extra Sc atom in organosilicate glass (SiCOH) with one methyl group to three Si, defect charge +1, E_F at mid-gap, mean over cells (lowest-energy site in each)
functional: DFT-r2SCAN
remark: not checked against measurements; the glass is a bond-switching model
solution energy (against bulk Sc): -0.42 eV
solution energy (against a free Sc atom): -4.43 eV

N3Nb4 (space group No. 139), Cl bound to the N vacancy, symmetry-distinct N site of lowest energy, 6 Cl–Nb and 8 Cl–N contacts, vacancy creation included, Cl2 gas and elemental N as reservoirs
functional: r2SCAN+rVV10 on rescaled r2SCAN geometries
remark: not checked against measurements
solution energy (without zero-point energy): 4.13 eV
solution energy (with zero-point energy from r2SCAN): 4.17 eV

excess Sn atom in non-crystalline Zr2Al2O7, defect charge +4, E_F at mid-gap, mean over cells (lowest-energy site in each)
functional: r2SCAN+rVV10 on r2SCAN geometries
remark: not checked against measurements; a learned potential made the glass
solution energy (against bulk Sn): 1.14 eV
solution energy (against a free Sn atom): -2.24 eV

amorphous Ta3N5, one He atom, at one cell's lowest site, centred 2.37 Å from the nearest atom of the undisturbed glass, closest contact He to N 2.45 Å
functional: r2SCAN on r2SCAN+rVV10 geometries
remark: not checked against measurements; a learned potential made the glass
solution energy (from the free gas, negative if bound): 0.29 eV

Al3Sc (scandium trialuminide) (space group No. 221), Cd substituting for Al (Cd_Al)
functional: DFT-r2SCAN
remark: not checked against measurements
solution energy (against bulk Cd and bulk Al): 0.43 eV

HfN (hafnium mononitride) (space group No. 225), Os substituting for N (Os_N)
functional: RPBE on r2SCAN geometries
remark: not checked against measurements
solution energy (against bulk Os and N2): 7.47 eV

NbAl3 (niobium trialuminide) (space group No. 139), He bound to the Nb vacancy, He coordinated by 12 Al, vacancy formation energy included, He referenced to He gas and removed Nb to elemental Nb
functional: DFT-r2SCAN
remark: not checked against measurements
solution energy (without zero-point energy): 3.81 eV
solution energy (with zero-point energy): 3.89 eV

TiB2 (titanium diboride) (space group No. 191), Zr substituting for Ti (Zr_Ti), Δμ_i ≤ 0 and vacancy E_f ≥ 0 as the only bounds on the rich limits, no limits from other compounds
functional: optB86b-vdW on r2SCAN geometries
remark: not checked against measurements; may not be converged with the cell's size
solution energy (Ti-rich, Zr from bulk Zr): 0.68 eV
solution energy (B-rich, Zr from bulk Zr): -2.61 eV

excess Ru atom in non-crystalline SrTiO3, defect charge +2, E_F at mid-gap, mean over cells (lowest-energy site in each)
functional: DD-PBE0 on r2SCAN geometries
remark: not checked against measurements; a learned potential made the glass
solution energy (against a free Ru atom): -4.24 eV

TiSi (titanium monosilicide) (space group No. 62), interstitial vanadium atom
functional: DFT-r2SCAN
remark: not checked against measurements
solution energy (against bulk V): 4.55 eV

Ti2N (dititanium nitride) (space group No. 136), S bound to the Ti vacancy, S coordination: 5 Ti + 4 N, incl. E_f(V_Ti) vs. elemental Ti, S source: H2S, H2 released
functional: RPBE on rescaled r2SCAN geometries
remark: not checked against measurements
solution energy (without zero-point energy): 2.62 eV
solution energy (with zero-point energy from r2SCAN): 2.55 eV

VN (vanadium mononitride) (space group No. 187), Ti substituting for vanadium (Ti_V)
functional: PBEsol on r2SCAN geometries
remark: not checked against measurements
solution energy (against bulk Ti and bulk V): -0.21 eV

NbN (niobium mononitride) (space group No. 187), Bi substituting for Nb (Bi_Nb)
functional: optB86b-vdW on r2SCAN geometries
remark: not checked against measurements
solution energy (against bulk Bi and bulk Nb): 6.59 eV

AlCTa2 (space group No. 194), Zn substituting for Ta (Zn_Ta)
functional: RPBE on r2SCAN geometries
remark: not checked against measurements
solution energy (against bulk Zn and bulk Ta): 2.61 eV

RhSi (rhodium silicide) (space group No. 62), Br bound to the Si vacancy, Br coordinated by 6 Rh and 4 Si, vacancy formation energy included, Br referenced to Br2 gas and removed Si to elemental Si
functional: RPBE on rescaled r2SCAN geometries
remark: not checked against measurements
solution energy (without zero-point energy): 3.64 eV
solution energy (with zero-point energy from r2SCAN): 3.66 eV

CoSi2 (cobalt disilicide) (space group No. 225), P bound to the Si vacancy, P coordinated by 4 Co and 6 Si, vacancy formation energy included, P referenced to P2 gas and removed Si to elemental Si
functional: RPBE on rescaled r2SCAN geometries
remark: not checked against measurements
solution energy (without zero-point energy): -0.55 eV
solution energy (with zero-point energy from r2SCAN): -0.52 eV

excess Mo atom in non-crystalline Y2O3, defect charge +5, E_F at mid-gap, mean over cells (lowest-energy site in each)
functional: r2SCAN+rVV10 on r2SCAN geometries
remark: not checked against measurements; a learned potential made the glass; the glass settled further in some cells
solution energy (against bulk Mo): 1.34 eV
solution energy (against a free Mo atom): -4.64 eV

excess B atom in non-crystalline TiN, seeded in the largest open-volume sites and relaxed, site-averaged
functional: DFT-r2SCAN
remark: not checked against measurements; a learned potential made the glass; an estimate, as the glass settled further at some sites
solution energy (against bulk B): 0.66 eV

interstitial Cr solute atom in hydrogenated amorphous silicon carbonitride SiCN:H (39% H), charge state 0, averaged over the lowest-energy site in each cell
functional: HSE06 on r2SCAN geometries
remark: not checked against measurements; the glass is a bond-switching model
solution energy (against a free Cr atom): -1.46 eV

N6Ta5 (space group No. 193), Li substituting for Ta (Li_Ta), lowest-energy inequivalent site
functional: optB86b-vdW on r2SCAN geometries
remark: not checked against measurements
solution energy (against bulk Li and bulk Ta): -1.25 eV

WSi2 (tungsten disilicide) (space group No. 139), C bound to the W vacancy, C with 5 Si neighbors, incl. vacancy formation, μ_C from diamond, μ_W from pure W
functional: RPBE on rescaled r2SCAN geometries
remark: not checked against measurements; vacancy energies converge slowly with the cell's size in this crystal
solution energy (without zero-point energy): 5.54 eV

NiSi2 (nickel disilicide) (space group No. 225), vanadium substituting for Ni, Δμ_i ≤ 0 and vacancy E_f ≥ 0 as the only bounds on the rich limits, no limits from other compounds
functional: DFT-r2SCAN
remark: not checked against measurements
solution energy (Ni-rich, V from bulk V): 0.41 eV
solution energy (Si-rich, V from bulk V): 0.07 eV

RuO2 (space group P42/mnm), N trapped at a vacancy of O, N next to 3 Ru, including the vacancy's formation, N taken from N2 gas, removed O referred to the pure element
functional: RPBE on rescaled r2SCAN geometries
remark: not checked against measurements; run without spin, though r2SCAN would give the crystal moments
solution energy (without zero-point energy): 2.28 eV
solution energy (with zero-point energy from r2SCAN): 2.30 eV

glassy GeS2, one Kr atom, lowest-energy interstitial site of one cell, centre 3.7 Å from the nearest pristine host atom, shortest contact with the host Kr···S 3.71 Å
functional: rev-vdW-DF2 on r2SCAN+rVV10 geometries
remark: not checked against measurements; a learned potential made the glass
solution energy (from the free gas, negative if bound): -0.34 eV